DFT results

| crystal | space group | functional | result |
|---|---|---|---|
| Sr2Cu3AuAl4 | P-4m2 | r2SCAN | Cu 3d electron count per atom (filled states) 9.7; band center ε_3d − EF of occupied Cu states -3.25 eV; Au 5d electron count per atom (filled states) 9.6; band center ε_5d − EF of occupied Au states -5.50 eV; Al 3p electron count per atom (filled states) 2.6; band center ε_3p − EF of occupied Al states -2.47 eV |
| Ti10NiSb5 | I422 | r2SCAN | Sb 5p electron count per atom (filled states) 3.8; band center ε_5p − EF of occupied Sb states -3.93 eV |
| K2TeBr2Cl4 | I4/m | r²SCAN+rVV10 | K 3p electron count per atom (filled states) 6.0; VBM-referenced center of mass of the occupied K 3p partial DOS -12.55 eV; Te 5s electron count per atom (filled states) 2.0; VBM-referenced center of mass of the occupied Te 5s partial DOS -10.73 eV; Te 5p electron count per atom (filled states) 2.7; Br 4p electron count per atom (filled states) 5.4 |
| TlHg2InCl4 | P1 | r²SCAN+rVV10 | Tl 6s electron count per atom (filled states) 2.0; VBM-referenced center of mass of the occupied Tl 6s partial DOS -5.05 eV; Tl 6p electron count per atom (filled states) 0.9; Hg 5d electron count per atom (filled states) 10; VBM-referenced center of mass of the occupied Hg 5d partial DOS -5.75 eV; In 5s electron count per atom (filled states) 0.8 |
| CrPdPt6 | P4/mmm | r2SCAN | Cr 3d electron count per atom (filled states) 4.8; band center ε_3d − EF of occupied Cr states -2.28 eV; Pd 4d electron count per atom (filled states) 9.3; band center ε_4d − EF of occupied Pd states -2.74 eV; Pt 5d electron count per atom (filled states) 8.9; band center ε_5d − EF of occupied Pt states -3.51 eV |
| Ce(OH)2F | P21/m | r²SCAN+U | Ce 5d electron count per atom (filled states) 1.0; VBM-referenced center of mass of the occupied Ce 5d partial DOS -5.60 eV; Ce 4f electron count per atom (filled states) 1.2; VBM-referenced center of mass of the occupied Ce 4f partial DOS -0.23 eV; O 2p electron count per atom (filled states) 4.9; VBM-referenced center of mass of the occupied O 2p partial DOS -4.96 eV |
| Ba2Sn3Bi4 | P-1 | r²SCAN+rVV10 | Ba 5p electron count per atom (filled states) 6.0; band center ε_5p − EF of occupied Ba states -13.82 eV; Sn 5s electron count per atom (filled states) 1.6; band center ε_5s − EF of occupied Sn states -6.87 eV; Sn 5p electron count per atom (filled states) 2.7; band center ε_5p − EF of occupied Sn states -2.43 eV |
| La5Fe2Al3 | Cmcm | r2SCAN | La 5d electron count per atom (filled states) 2.3; band center ε_5d − EF of occupied La states -1.48 eV; La 4f electron count per atom (filled states) 0.1; band center ε_4f − EF of occupied La states -1.04 eV; Fe 3d electron count per atom (filled states) 6.7; band center ε_3d − EF of occupied Fe states -2.36 eV |
| LaPt2B | P6222 | r2SCAN | La 5d electron count per atom (filled states) 2.0; band center ε_5d − EF of occupied La states -3.44 eV; La 4f electron count per atom (filled states) 0.2; band center ε_4f − EF of occupied La states -2.90 eV; Pt 5d electron count per atom (filled states) 8.8; band center ε_5d − EF of occupied Pt states -3.86 eV |
| Ca2Pd3Ge | R-3m | r2SCAN | Pd 4d electron count per atom (filled states) 9.5; band center ε_4d − EF of occupied Pd states -3.37 eV; Ge 4s electron count per atom (filled states) 1.5; band center ε_4s − EF of occupied Ge states -9.25 eV; Ge 4p electron count per atom (filled states) 3.4; band center ε_4p − EF of occupied Ge states -3.32 eV |
| Mg7(HAsO4)4(AsO4)2 | P-1 | r2SCAN | H 1s electron count per atom (filled states) 0.4; VBM-referenced center of mass of the occupied H 1s partial DOS -6.76 eV; As 4s electron count per atom (filled states) 0.5; VBM-referenced center of mass of the occupied As 4s partial DOS -8.51 eV; As 4p electron count per atom (filled states) 1.2; VBM-referenced center of mass of the occupied As 4p partial DOS -4.64 eV |
| Ba3U2O7 | C2 | r²SCAN+U | O 2p electron count per atom (filled states) 4.9; VBM-referenced center of mass of the occupied O 2p partial DOS -4.61 eV |
| YInBi | I4/mmm | r²SCAN+rVV10 | Y 4d electron count per atom (filled states) 2.1; band center ε_4d − EF of occupied Y states -2.33 eV; In 5s electron count per atom (filled states) 1.3; band center ε_5s − EF of occupied In states -5.21 eV; In 5p electron count per atom (filled states) 1.9; Bi 6s electron count per atom (filled states) 1.6 |
| Ra2YCo3O7 | P2/m | r²SCAN+U | Y 4d electron count per atom (filled states) 1.2; band center ε_4d − EF of occupied Y states -3.88 eV; Co 3d electron count per atom (filled states) 7.1; band center ε_3d − EF of occupied Co states -3.94 eV; O 2p electron count per atom (filled states) 5.2; band center ε_2p − EF of occupied O states -3.15 eV |
| Zr3Rh4As4 | Pm | r2SCAN | Zr 4d electron count per atom (filled states) 3.0; band center ε_4d − EF of occupied Zr states -2.74 eV; Rh 4d electron count per atom (filled states) 8.3; band center ε_4d − EF of occupied Rh states -2.97 eV; As 4s electron count per atom (filled states) 1.5; band center ε_4s − EF of occupied As states -12.10 eV |
| K4Be3O5 | C2/c | r2SCAN | K 3p electron count per atom (filled states) 5.9; VBM-referenced center of mass of the occupied K 3p partial DOS -12.38 eV; O 2p electron count per atom (filled states) 5.1; VBM-referenced center of mass of the occupied O 2p partial DOS -1.44 eV |